First-principles data

Li2Ba2ZrSeS4 (C2/m) was studied in DFT-r2SCAN, where its density equals 3.981 g/cc, its mean nearest-neighbour distance equals 2.601 Å, its a equals 13.76 Å, its b-axis lattice constant equals 4.040 Å, its cell parameter along the c axis equals 10.01 Å and its lattice angle β of the conventional cell equals 118.3 °.

γ'-MoC (P63/mmc) was studied in DFT-r2SCAN, where its density equals 8.605 g/cc, its mean nearest-neighbour distance equals 2.193 Å, its a equals 2.913 Å, its cell parameter along the c axis equals 11.34 Å and its average of the 6 shortest interatomic distances from the C site equals 2.200 Å. In experiments on it, a = 2.932, c = 10.97 Å (γ′, hexagonal, x-ray diffraction). In experiments on MoC (hexagonal), the density is 8.8 g/cm³ (theoretical density, approximate).

Hg3Sb2Cl2 (P-1) was studied in rVV10, where its density equals 6.370 g/cc, its mean nearest-neighbour distance equals 2.594 Å, its a equals 4.749 Å, its b-axis lattice constant equals 6.476 Å, its cell parameter along the c axis equals 8.548 Å and its mean Cl NN distance equals 2.477 Å.

ordered Mg0.75Hg0.25S (P-43m) (uniaxial [001] strain of -0.75%) was studied in DFT-r2SCAN, where its density equals 3.571 g/cc, its mean nearest-neighbour distance equals 2.461 Å, its shortest center-to-vertex distance in the Mg coordination polyhedron equals 2.446 Å, its longest Mg–neighbour distance in the first coordination sphere equals 2.446 Å and its mean transverse strain ε_trans equals 0.312 %.

Within DFT-r2SCAN, Sc2O2Te (P-3m1) is found to have a density of 5.184 g/cc, a mean nearest-neighbour distance of 2.293 Å, an a of 3.669 Å, a cell parameter along the c axis of 6.858 Å and an average of the 6 shortest interatomic distances from the Te site of 3.008 Å.

YNi4Al (Cmmm) was studied in DFT-r2SCAN, where its density equals 7.021 g/cc, its mean nearest-neighbour distance equals 2.495 Å, its a equals 4.974 Å, its b-axis lattice constant equals 8.381 Å, its cell parameter along the c axis equals 3.979 Å and its average of the 8 shortest interatomic distances from the Al site equals 2.439 Å.

Zr2WIn (P4/mmm) was studied in DFT-PBEsol, where its density equals 10.04 g/cc, its mean nearest-neighbour distance equals 2.916 Å, its a equals 3.443 Å, its cell parameter along the c axis equals 6.715 Å and its average of the 8 shortest interatomic distances from the W site equals 2.872 Å.

Mg2Cd4SeSTe4 (C2) was studied in DFT-PBEsol, where its density equals 5.615 g/cc, its mean nearest-neighbour distance equals 2.695 Å, its a equals 21.41 Å, its b-axis lattice constant equals 4.445 Å, its cell parameter along the c axis equals 7.416 Å and its lattice angle β of the conventional cell equals 110.2 °.